Simulation summary

| compound | space group | case | functional | remark | result |
|---|---|---|---|---|---|
| Ca-Au-Ga compound Ca2AuGa3 | Cm, #8 | under uniaxial strain of -0.8% in the [001] direction | PBEsol | - | density of states within about 0.2 eV of the Fermi energy 0.401 states/eV per atom; ΔE vs. the undeformed cell 0.254 meV atom⁻¹; uniaxial normal stress (compression negative) -0.670 GPa |
| Hf-Nb-Cr compound HfNbCr4 | F-43m, #216 | (110)-plane biaxial strain: +1.5% | LDA | - | density of states within about 0.2 eV of the Fermi energy 0.694 states/eV per atom |
| niobium selenide (NbSe) | P6_3/mmc, #194 | lattice fixed to that of NbS | LDA | - | density of states within about 0.2 eV of the Fermi energy 0.583 states/eV per atom; Fermi velocity averaged over the Fermi surface 5.704 10⁵ m/s |
| A15 V3Pt | Pm-3n | +2.4% biaxial strain in the (001) plane | HSE06 | - | density of states within about 0.2 eV of the Fermi energy 0.918 states/eV per atom; ΔE vs. the undeformed cell 23.92 meV atom⁻¹; avg. in-plane stress (+ = tension) 11.51 GPa |
| CoPtMn | Imm2 | - | PBEsol+SOC | doubtful | density of states within about 0.2 eV of the Fermi energy 1.265 states/eV per atom; largest on-site spin moment 2.227 μB; maximum magnitude of the site-projected orbital moment 0.048 μB |
| MoSi2-type Ti2Pd | I4/mmm, #139 | - | HSE06 | - | density of states within about 0.2 eV of the Fermi energy 0.466 states/eV per atom; Fermi velocity averaged over the Fermi surface 5.707 10⁵ m/s |
| Ru-Cu compound Ru2Cu | P-6m2, #187 | lattice fixed to that of Ru2Rh | rSCAN | - | density of states within about 0.2 eV of the Fermi energy 0.683 states/eV per atom; spin polarization near the Fermi level 2.01 %; largest on-site spin moment 1.029 μB |
| calcium rhodium arsenide (Ca2Rh3As) | R-3m, #166 | (0001)-plane biaxial strain: +1% | mBEEF | - | density of states within about 0.2 eV of the Fermi energy 0.485 states/eV per atom; ΔE vs. the undeformed cell 2.009 meV atom⁻¹; avg. in-plane stress (+ = tension) 2.067 GPa |
| MnP-type NiSi | - | (100)-plane biaxial strain: +1% | LDA | doubtful | density of states within about 0.2 eV of the Fermi energy 0.240 states/eV per atom |
| Ba-La compound BaLa | P-6m2, #187 | - | r2SCAN | - | density of states within about 0.2 eV of the Fermi energy 1.921 states/eV per atom; polarization-averaged intraband plasma energy 2.914 eV; in-plane Drude plasma frequency 2.888 eV; c-axis Drude plasma frequency 2.967 eV; direction-averaged ρλ 16.26 10⁻¹⁶ Ω m²; ab-plane ρ × λ 17.57 10⁻¹⁶ Ω m² |
| C15 TiCo2 | - | strained +3.6% in shear between [001] and [110] | r2SCAN | - | density of states within about 0.2 eV of the Fermi energy 1.340 states/eV per atom; ΔE vs. the undeformed cell 6.459 meV atom⁻¹; shear stress τ 4.828 GPa |
| SbSeO | I4/mmm, #139 | lattice fixed to that of SbSO | PBEsol | - | density of states within about 0.2 eV of the Fermi energy 0.131 states/eV per atom |
| Ti-Pd compound Ti3Pd5 | P4/mmm, #123 | +1.6% biaxial strain parallel to (110), zero out-of-plane strain | HSE12s | doubtful: the k-mesh, or the interpolation on it, may be too coarse | density of states within about 0.2 eV of the Fermi energy 0.452 states/eV per atom |
| ScMnPt2 | I4/mmm | - | r2SCAN | - | density of states within about 0.2 eV of the Fermi energy 0.334 states/eV per atom; Fermi velocity averaged over the Fermi surface 6.272 10⁵ m/s; spin polarization near the Fermi level -20.30 %; largest on-site spin moment 4.233 μB |
| BaNiPF | P4/nmm | -1.6% biaxial strain in the (001) plane | PBEsol | - | density of states within about 0.2 eV of the Fermi energy 0.428 states/eV per atom; ΔE vs. the undeformed cell 3.647 meV atom⁻¹; avg. in-plane stress (+ = tension) -1.998 GPa |
| Heusler MnNi2Sb | Fm-3m, #225 | - | r²SCAN+SOC | - | density of states within about 0.2 eV of the Fermi energy 0.495 states/eV per atom; largest on-site spin moment 3.902 μB; maximum magnitude of the site-projected orbital moment 0.011 μB |
| cobalt platinum nickel silicide (CoPtNiSi3) | R3m, #160 | - | PBEsol | - | density of states within about 0.2 eV of the Fermi energy 0.516 states/eV per atom; shear modulus (VRH average) 40.27 GPa; Young's modulus (Voigt–Reuss–Hill average) 112.7 GPa; second-order elastic constant C11 234.8 GPa; second-order elastic constant C12 157.9 GPa; second-order elastic constant C13 164.1 GPa |
| indium aluminum antimonide (InAlSb2) | Pmmn, #59 | - | HSE06 | doubtful: it relaxed to a cell whose proportions differ from the given one's by over 8% | density of states within about 0.2 eV of the Fermi energy 0.308 states/eV per atom |
| barium strontium tin carbide (BaSr2SnC) | P4/mmm, #123 | - | WC | - | density of states within about 0.2 eV of the Fermi energy 1.058 states/eV per atom |
| barium germanide (BaGe2) | P-3m1, #164 | lattice fixed to that of BaSi2 | r2SCAN | - | density of states within about 0.2 eV of the Fermi energy 0.108 states/eV per atom |
| Zn-Zr compound ZnZr | P4/nmm, #129 | - | PBEsol+SOC | - | density of states within about 0.2 eV of the Fermi energy 0.723 states/eV per atom; Fermi velocity averaged over the Fermi surface 3.646 10⁵ m/s |
| Zn-Hg-Cu compound ZnHg2Cu3 | P-3m1, #164 | - | r²SCAN+SOC | - | density of states within about 0.2 eV of the Fermi energy 0.229 states/eV per atom |
| scandium gallium nitride (Sc4Ga2N) | I4/mmm, #139 | - | r2SCAN | - | density of states within about 0.2 eV of the Fermi energy 0.520 states/eV per atom |
| Ru-Pd compound RuPd5 | P-62m, #189 | under uniaxial strain of +1.5% in the [11-20] direction | PBEsol | - | density of states within about 0.2 eV of the Fermi energy 1.882 states/eV per atom; ΔE vs. the undeformed cell 2.037 meV atom⁻¹; uniaxial normal stress (compression negative) 3.024 GPa |